| compound | symmetry | theory | result |
|---|---|---|---|
| YVRu2 intermetallic | #123 | DFT (r2SCAN) | imaginary part of the interband dielectric function at 3 eV 25; imaginary part of the interband dielectric function at 5 eV 11 |
| Ba3Cu2In9 intermetallic | #71 | DFT (r2SCAN) | imaginary part of the interband dielectric function at 3 eV 12; imaginary part of the interband dielectric function at 5 eV 4.4 |
| Ba4AgIn intermetallic | #123 | DFT (r2SCAN) | imaginary part of the interband dielectric function at 0.5 eV 38; imaginary part of the interband dielectric function at 0.75 eV 28; imaginary part of the interband dielectric function at 1 eV 26; imaginary part of the interband dielectric function at 1.25 eV 22; imaginary part of the interband dielectric function at 1.5 eV 14; imaginary part of the interband dielectric function at 2 eV 8.5 |
| HfNb2Pd9 intermetallic | #139 | DFT (r2SCAN) | imaginary part of the interband dielectric function at 0.5 eV 16; imaginary part of the interband dielectric function at 0.75 eV 14; imaginary part of the interband dielectric function at 1 eV 19; imaginary part of the interband dielectric function at 1.25 eV 24; imaginary part of the interband dielectric function at 1.5 eV 25; imaginary part of the interband dielectric function at 2 eV 26 |
| TiAu2Zn intermetallic | #225 | DFT (r2SCAN) | imaginary part of the interband dielectric function at 3 eV 15; imaginary part of the interband dielectric function at 5 eV 13 |
| hafnium selenide (HfSe) | #194 | DFT (r2SCAN) | imaginary part of the interband dielectric function at 0.5 eV 37; imaginary part of the interband dielectric function at 0.75 eV 36; imaginary part of the interband dielectric function at 1 eV 33; imaginary part of the interband dielectric function at 1.25 eV 26; imaginary part of the interband dielectric function at 1.5 eV 22; imaginary part of the interband dielectric function at 2 eV 17 |
| SrMg2RuGa intermetallic | #123 | DFT (r2SCAN) | imaginary part of the interband dielectric function at 3 eV 8.8; imaginary part of the interband dielectric function at 5 eV 6.1 |
| lanthanum iridium phosphide (La2Ir5P3) | #72 | DFT (r2SCAN) | imaginary part of the interband dielectric function at 0.5 eV 68; imaginary part of the interband dielectric function at 0.75 eV 43; imaginary part of the interband dielectric function at 1 eV 30; imaginary part of the interband dielectric function at 1.25 eV 26; imaginary part of the interband dielectric function at 1.5 eV 23; imaginary part of the interband dielectric function at 2 eV 18 |
| La2Au4GaAl3 intermetallic | #115 | DFT (r2SCAN) | imaginary part of the interband dielectric function at 0.5 eV 56; imaginary part of the interband dielectric function at 0.75 eV 33; imaginary part of the interband dielectric function at 1 eV 32; imaginary part of the interband dielectric function at 1.25 eV 26; imaginary part of the interband dielectric function at 1.5 eV 18; imaginary part of the interband dielectric function at 2 eV 15 |
| La2Zn2InGa | P3m1 | DFT (r2SCAN) | imaginary part of the interband dielectric function at 3 eV 9.5; imaginary part of the interband dielectric function at 5 eV 8.1 |
| Sc6GeSi2S3 | #12 | DFT (r2SCAN) | imaginary part of the interband dielectric function at 3 eV 9.2; imaginary part of the interband dielectric function at 5 eV 7.0 |
| FeCo4Zn | Cmmm | DFT (r2SCAN) | imaginary part of the interband dielectric function at 3 eV 16; imaginary part of the interband dielectric function at 5 eV 4.6 |
| Y2MgRu intermetallic | #62 | DFT (r2SCAN) | imaginary part of the interband dielectric function at 3 eV 12; imaginary part of the interband dielectric function at 5 eV 4.9 |
| Li2RhAl intermetallic | #216 | DFT (r2SCAN) | imaginary part of the interband dielectric function at 3 eV 7.2; imaginary part of the interband dielectric function at 5 eV 2.1 |
| Sc2CrAl3 | P63/mmc | DFT (r2SCAN) | imaginary part of the interband dielectric function at 3 eV 12; imaginary part of the interband dielectric function at 5 eV 10 |
| Zr4RhBi2 intermetallic | #140 | DFT (r2SCAN) | imaginary part of the interband dielectric function at 0.5 eV 37; imaginary part of the interband dielectric function at 0.75 eV 40; imaginary part of the interband dielectric function at 1 eV 37; imaginary part of the interband dielectric function at 1.25 eV 28; imaginary part of the interband dielectric function at 1.5 eV 28; imaginary part of the interband dielectric function at 2 eV 19 |
| HfTi4Cu intermetallic | #123 | DFT (r2SCAN) | imaginary part of the interband dielectric function at 0.5 eV 74; imaginary part of the interband dielectric function at 0.75 eV 64; imaginary part of the interband dielectric function at 1 eV 46; imaginary part of the interband dielectric function at 1.25 eV 37; imaginary part of the interband dielectric function at 1.5 eV 34; imaginary part of the interband dielectric function at 2 eV 21 |
| Ti8Cu3Zn | P4/mmm | DFT (r2SCAN) | imaginary part of the interband dielectric function at 3 eV 11; imaginary part of the interband dielectric function at 5 eV 6.4 |
| NiSn4 intermetallic | #68 | DFT (r2SCAN) | imaginary part of the interband dielectric function at 3 eV 18; imaginary part of the interband dielectric function at 5 eV 4.9 |
| Y3Ag2Zn intermetallic | #123 | DFT (r2SCAN) | imaginary part of the interband dielectric function at 3 eV 6.9; imaginary part of the interband dielectric function at 5 eV 4.7 |
| SrAgAu2Al2 intermetallic | #164 | DFT (r2SCAN) | imaginary part of the interband dielectric function at 0.5 eV 91; imaginary part of the interband dielectric function at 0.75 eV 34; imaginary part of the interband dielectric function at 1 eV 23; imaginary part of the interband dielectric function at 1.25 eV 20; imaginary part of the interband dielectric function at 1.5 eV 14; imaginary part of the interband dielectric function at 2 eV 11 |
| Sr3Zn2Ga9 intermetallic | #71 | DFT (r2SCAN) | imaginary part of the interband dielectric function at 0.5 eV 98; imaginary part of the interband dielectric function at 0.75 eV 52; imaginary part of the interband dielectric function at 1 eV 36; imaginary part of the interband dielectric function at 1.25 eV 29; imaginary part of the interband dielectric function at 1.5 eV 25; imaginary part of the interband dielectric function at 2 eV 29 |
| Y4Mg3In intermetallic | #166 | DFT (r2SCAN) | imaginary part of the interband dielectric function at 0.5 eV 39; imaginary part of the interband dielectric function at 0.75 eV 19; imaginary part of the interband dielectric function at 1 eV 20; imaginary part of the interband dielectric function at 1.25 eV 23; imaginary part of the interband dielectric function at 1.5 eV 23; imaginary part of the interband dielectric function at 2 eV 18 |
| Sc3SbTe2 | #15 | r2SCAN+rVV10 | imaginary part of the interband dielectric function at 3 eV 9.1; imaginary part of the interband dielectric function at 5 eV 7.6 |
| La2RuRh3Sb4 | P-4m2 | DFT (r2SCAN) | imaginary part of the interband dielectric function at 3 eV 11; imaginary part of the interband dielectric function at 5 eV 7.9 |
| Zr6MoRu5 intermetallic | #65 | DFT (r2SCAN) | imaginary part of the interband dielectric function at 0.5 eV 36; imaginary part of the interband dielectric function at 0.75 eV 22; imaginary part of the interband dielectric function at 1 eV 18; imaginary part of the interband dielectric function at 1.25 eV 20; imaginary part of the interband dielectric function at 1.5 eV 24; imaginary part of the interband dielectric function at 2 eV 26 |
| IrAg2Ga8 intermetallic | #12 | DFT (r2SCAN) | imaginary part of the interband dielectric function at 0.5 eV 65; imaginary part of the interband dielectric function at 0.75 eV 49; imaginary part of the interband dielectric function at 1 eV 42; imaginary part of the interband dielectric function at 1.25 eV 42; imaginary part of the interband dielectric function at 1.5 eV 36; imaginary part of the interband dielectric function at 2 eV 37 |
| SrY12Ni6 intermetallic | #204 | DFT (r2SCAN) | imaginary part of the interband dielectric function at 3 eV 9.7; imaginary part of the interband dielectric function at 5 eV 4.3 |
| CaLa3Au4 | I4/mmm | DFT (r2SCAN) | imaginary part of the interband dielectric function at 0.5 eV 61; imaginary part of the interband dielectric function at 0.75 eV 37; imaginary part of the interband dielectric function at 1 eV 24; imaginary part of the interband dielectric function at 1.25 eV 15; imaginary part of the interband dielectric function at 1.5 eV 14; imaginary part of the interband dielectric function at 2 eV 14 |
| Ni3Zn2Ga intermetallic | #164 | DFT (r2SCAN) | imaginary part of the interband dielectric function at 3 eV 4.9; imaginary part of the interband dielectric function at 5 eV 7.4 |
| Ho5Mg24 intermetallic | #217 | DFT (r2SCAN) | imaginary part of the interband dielectric function at 0.5 eV 133; imaginary part of the interband dielectric function at 0.75 eV 81; imaginary part of the interband dielectric function at 1 eV 42; imaginary part of the interband dielectric function at 1.25 eV 34; imaginary part of the interband dielectric function at 1.5 eV 28; imaginary part of the interband dielectric function at 2 eV 16 |
| hafnium zinc boride (Hf2ZnB2) | #65 | DFT (r2SCAN) | imaginary part of the interband dielectric function at 0.5 eV 20; imaginary part of the interband dielectric function at 0.75 eV 17; imaginary part of the interband dielectric function at 1 eV 16; imaginary part of the interband dielectric function at 1.25 eV 17; imaginary part of the interband dielectric function at 1.5 eV 18; imaginary part of the interband dielectric function at 2 eV 15 |